Simulation summary

Task: estimate the PBE0-D3(BJ)/SMD//B3LYP-D4 with no outer waters result for the aqueous conversion of [TaO(C2H4NO2)2(OH)(H2O)] (distorted pentagonal bipyramidal, singlet, ligand bound by 2 amine N and 2 carboxyl O) to [TaO(C2H4NO2)(C2H5NO2)(OH)2] (octahedral, singlet, ligand bound by 1 amine N and 2 carboxyl O, protonated at amine N) (balanced by liquid water; ligand, in any protonation state: glycinate) (remark: not checked against measurements).
Answer: ΔG⦵ at 25 °C 4.0 kJ mol⁻¹

Task: estimate the PBE0-D3(BJ)/SMD//B3LYP-D4 with no outer waters result for the aqueous conversion of [Co(CH3S)(H2O)5]⁺ (octahedral, quartet, ligand bound by 1 thiol S) to [Co(CH3S)(H2O)4]⁺ (trigonal bipyramidal, quartet, ligand bound by 1 thiol S) (balanced by liquid water; ligand, in any protonation state: methanethiolate) (remark: not checked against measurements).
Answer: ΔG⦵ at 25 °C 0.2 kJ mol⁻¹

Task: estimate the ωB97M-V/SMD//B3LYP-D4 with 12 explicit outer waters and a learned potential's vibrations result for the aqueous conversion of [Cd(C2H3O2)(H2O)5]⁺ (octahedral, singlet, ligand bound by 1 carboxyl O) to [Cd(C2H3O2)(H2O)6]⁺ (capped octahedral, singlet, ligand bound by 1 carboxyl O) (balanced by liquid water; ligand, in any protonation state: acetate) (remark: not checked against measurements; unsure by about 10 kJ/mol).
Answer: ΔG⦵ at 25 °C 25.0 kJ mol⁻¹

Task: estimate the LC-ωPBE-D3(BJ)/SMD//B3LYP-D4 with no outer waters result for the aqueous conversion of [Zn(CH2N5)2(H2O)4] (octahedral, singlet, ligand bound by 2 ring N) to [Zn(CH2N5)2(H2O)2] (tetrahedral, singlet, ligand bound by 2 ring N) (balanced by liquid water; ligand, in any protonation state: 5-aminotetrazolate) (remark: not checked against measurements).
Answer: ΔG⦵ at 25 °C -18.9 kJ mol⁻¹

Q: What does ωB97M-V/SMD//B3LYP-D4 with 12 explicit outer waters and a learned potential's vibrations give for the aqueous conversion of [La(C5H7O2)(H2O)7]²⁺ (capped square antiprismatic, singlet, ligand bound by 2 carbonyl O) to [La(C5H7O2)(H2O)6]²⁺ (square antiprismatic, singlet, ligand bound by 2 carbonyl O) (balanced by liquid water; ligand, in any protonation state: acetylacetonate) (remark: not checked against measurements; unsure by about 10 kJ/mol)?
A: The ΔG⦵ at 25 °C is 11.0 kJ mol⁻¹.

Q: What does PBE0-D3(BJ)/SMD//B3LYP-D4 with no outer waters give for the aqueous conversion of [In(HP2O7)(OH)(H2O)3]⁻ (octahedral, singlet, ligand bound by 2 phosphoryl O, protonated at phosphoryl O) to [In(HP2O7)(OH)(H2O)2]⁻ (trigonal bipyramidal, singlet, ligand bound by 2 phosphoryl O, protonated at phosphoryl O) (balanced by liquid water; ligand, in any protonation state: pyrophosphate) (remark: not checked against measurements)?
A: The ΔG⦵ at 25 °C is 12.3 kJ mol⁻¹.

Q: What does PBE0-D3(BJ)/SMD//B3LYP-D4 with no outer waters give for the aqueous conversion of [RuO(O2)(OH)3]⁻ (trigonal bipyramidal, triplet, ligand bound by 1 O) to [RuO2(HO2)(OH)2]⁻ (trigonal bipyramidal, singlet, ligand bound by 1 O, protonated at O) (balanced by liquid water; ligand, in any protonation state: peroxide) (remark: not checked against measurements; a ligand is largely a radical, so the oxidation state is only formal)?
A: The ΔG⦵ at 25 °C is 32.8 kJ mol⁻¹.

Q: What does PBE0-D3(BJ)/SMD//B3LYP-D4 with no outer waters give for the aqueous conversion of [Zr(C3H2O4)(OH)2(H2O)3] (distorted pentagonal bipyramidal, singlet, ligand bound by 2 carboxyl O) to [Zr(C3H2O4)(OH)2(H2O)2] (octahedral, singlet, ligand bound by 2 carboxyl O) (balanced by liquid water; ligand, in any protonation state: malonate) (remark: not checked against measurements)?
A: The ΔG⦵ at 25 °C is -13.6 kJ mol⁻¹.

Q: What does ωB97M-V/SMD//B3LYP-D4 with no outer waters give for the aqueous conversion of [Zr(O2)(H2O)6]²⁺ (distorted dodecahedral, singlet, ligand bound by 2 O) to [Zr(HO2)(OH)(H2O)4]²⁺ (pentagonal bipyramidal, singlet, ligand bound by 1 O and 1 OH, protonated at coordinated O) (balanced by liquid water; ligand, in any protonation state: peroxide) (remark: not checked against measurements)?
A: The ΔG⦵ at 25 °C is 6.6 kJ mol⁻¹.

Q: What does LC-ωPBE-D3(BJ)/SMD//B3LYP-D4 with no outer waters give for the aqueous conversion of [MoF4(OH)2]²⁻ (octahedral, triplet) to [MoOF4(H2O)]²⁻ (octahedral, singlet) (mass-balanced with liquid-phase water) (remark: not checked against measurements)?
A: The ΔG⦵ at 25 °C is 90.0 kJ mol⁻¹.

Q: What does PBE0-D3(BJ)/SMD//B3LYP-D4 with no outer waters give for the aqueous conversion of [Bi(C2O4)(H2O)6]⁺ (square antiprismatic, singlet, ligand bound by 2 carboxyl O) to [Bi(C2O4)(H2O)4]⁺ (octahedral, singlet, ligand bound by 2 carboxyl O) (balanced by liquid water; ligand, in any protonation state: oxalate) (remark: not checked against measurements)?
A: The ΔG⦵ at 25 °C is -5.7 kJ mol⁻¹.

Task: estimate the LC-ωPBE-D3(BJ)/SMD//B3LYP-D4 with no outer waters result for the aqueous conversion of [Cu(C6H5O7)(H2O)3]⁻ (octahedral, doublet, ligand bound by 1 alcohol OH and 2 carboxyl O, protonated at coordinated alcohol O) to [Cu(C6H5O7)(H2O)4]⁻ (octahedral, doublet, ligand bound by 1 alcohol OH and 1 carboxyl O, protonated at coordinated alcohol O) (balanced by liquid water; ligand, in any protonation state: citrate) (remark: not checked against measurements).
Answer: ΔG⦵ at 25 °C 26.1 kJ mol⁻¹

Q: What does ωB97M-V/SMD//B3LYP-D4 with no outer waters give for the aqueous conversion of [Cu(C5H8NO2)(H2O)] (distorted T-shaped, singlet, ligand bound by 1 amine N and 1 carboxyl O) to [Cu(C5H8NO2)(H2O)3] (seesaw, singlet, ligand bound by 1 amine N) (balanced by liquid water; ligand, in any protonation state: L-prolinate) (remark: not checked against measurements)?
A: The ΔG⦵ at 25 °C is 30.2 kJ mol⁻¹.

Q: What does ωB97M-V/SMD//B3LYP-D4 with no outer waters give for the aqueous conversion of [Co(C2H4O7P2)(H2O)4]²⁻ (octahedral, quartet, ligand bound by 2 phosphoryl O, protonated at alcohol O) to [Co(C2H4O7P2)(H2O)3]²⁻ (trigonal bipyramidal, quartet, ligand bound by 2 phosphoryl O, protonated at alcohol O) (balanced by liquid water; ligand, in any protonation state: 1-hydroxyethane-1,1-diphosphonate) (remark: not checked against measurements)?
A: The ΔG⦵ at 25 °C is 13.5 kJ mol⁻¹.

Task: estimate the r²SCAN-D4/SMD//B3LYP-D4 with no outer waters result for the aqueous conversion of [NbOF(OH)2(H2O)2] (distorted octahedral, singlet) to [NbOF(OH)2(H2O)] (trigonal bipyramidal, singlet) (balanced by liquid water) (remark: not checked against measurements).
Answer: ΔG⦵ at 25 °C 16.0 kJ mol⁻¹

Q: What does LC-ωPBE-D3(BJ)/SMD//B3LYP-D4 with no outer waters give for the aqueous conversion of [TeCl2(OH)2(H2O)] (distorted square pyramidal, singlet) to [TeCl2(OH)2] (seesaw, singlet) (balanced by liquid water) (remark: not checked against measurements)?
A: The ΔG⦵ at 25 °C is -7.9 kJ mol⁻¹.

Task: estimate the ωB97M-V/SMD//B3LYP-D4 with no outer waters result for the aqueous conversion of [Mn(HO2)(OH)(H2O)4] (octahedral, sextet, ligand bound by 1 O, protonated at O) to [Mn(HO2)(OH)(H2O)3] (trigonal bipyramidal, sextet, ligand bound by 1 O, protonated at O) (balanced by liquid water; ligand, in any protonation state: peroxide) (remark: not checked against measurements).
Answer: ΔG⦵ at 25 °C -7.0 kJ mol⁻¹

Task: estimate the ωB97M-V/SMD//B3LYP-D4 with no outer waters result for the aqueous conversion of [Ce(HO2)(OH)(H2O)5]⁺ (distorted dodecahedral, doublet, ligand bound by 1 O and 1 OH, protonated at coordinated O) to [Ce(HO2)(OH)(H2O)3]⁺ (trigonal prismatic, doublet, ligand bound by 1 O and 1 OH, protonated at coordinated O) (balanced by liquid water; ligand, in any protonation state: peroxide) (remark: not checked against measurements).
Answer: ΔG⦵ at 25 °C 1.7 kJ mol⁻¹

Q: What does ωB97M-V/SMD//B3LYP-D4 with no outer waters give for the aqueous conversion of [MoO2(C6H5O)(OH)(H2O)2] (distorted octahedral, singlet, ligand bound by 1 phenolic O) to [MoO2(C6H6O)(OH)2] (trigonal bipyramidal, singlet, ligand bound by 1 phenolic OH) (balanced by liquid water; ligand, in any protonation state: phenolate) (remark: not checked against measurements)?
A: The ΔG⦵ at 25 °C is 3.1 kJ mol⁻¹.

Q: What does LC-ωPBE-D3(BJ)/SMD//B3LYP-D4 with no outer waters give for the aqueous conversion of [Ce(NH2O)(H2O)6]²⁺ (distorted dodecahedral, doublet, ligand bound by 1 O on N and 1 amine N) to [Ce(NH2OH)(OH)(H2O)6]²⁺ (square antiprismatic, doublet, ligand bound by 1 O on N, protonated at amine N) (balanced by liquid water; ligand, in any protonation state: hydroxylamine) (remark: not checked against measurements)?
A: The ΔG⦵ at 25 °C is 14.7 kJ mol⁻¹.

Task: estimate the r²SCAN-D4/SMD//B3LYP-D4 with no outer waters result for the aqueous conversion of [Ni(C6H5O7)(OH)(H2O)2]²⁻ (octahedral, triplet, ligand bound by 1 alcohol OH and 2 carboxyl O, protonated at coordinated alcohol O) to [Ni(C6H5O7)(OH)(H2O)]²⁻ (square pyramidal, triplet, ligand bound by 1 alcohol OH and 2 carboxyl O, protonated at coordinated alcohol O) (balanced by liquid water; ligand, in any protonation state: citrate) (remark: not checked against measurements).
Answer: ΔG⦵ at 25 °C 12.8 kJ mol⁻¹

Q: What does LC-ωPBE-D3(BJ)/SMD//B3LYP-D4 with no outer waters give for the aqueous conversion of [Zr(C2H5O7P2)(OH)(H2O)4] (dodecahedral, singlet, ligand bound by 3 phosphoryl O, protonated at alcohol O and phosphoryl O) to [Zr(C2H5O7P2)(OH)(H2O)3] (pentagonal bipyramidal, singlet, ligand bound by 3 phosphoryl O, protonated at alcohol O and phosphoryl O) (balanced by liquid water; ligand, in any protonation state: 1-hydroxyethane-1,1-diphosphonate) (remark: not checked against measurements)?
A: The ΔG⦵ at 25 °C is -8.7 kJ mol⁻¹.

Q: What does PBE0-D3(BJ)/SMD//B3LYP-D4 with no outer waters give for the aqueous conversion of [Ta(O2)2(OH)(H2O)3] (distorted dodecahedral, singlet, ligand bound by 4 O) to [Ta(HO2)(O2)(OH)2(H2O)] (pentagonal bipyramidal, singlet, ligand bound by 3 O and 1 OH, protonated at coordinated O) (balanced by liquid water; ligand, in any protonation state: peroxide) (remark: not checked against measurements)?
A: The ΔG⦵ at 25 °C is -4.1 kJ mol⁻¹.

Task: estimate the PBE0-D3(BJ)/SMD//B3LYP-D4 with no outer waters result for the aqueous conversion of [VO2(C3H4O4)(H2O)3]⁺ (distorted octahedral, singlet, ligand bound by 1 carboxyl O, protonated at carboxyl O ×2) to [VO(C3H4O4)(OH)2(H2O)]⁺ (octahedral, singlet, ligand bound by 2 carboxyl O, protonated at carboxyl O ×2) (balanced by liquid water; ligand, in any protonation state: malonate) (remark: not checked against measurements).
Answer: ΔG⦵ at 25 °C -1.2 kJ mol⁻¹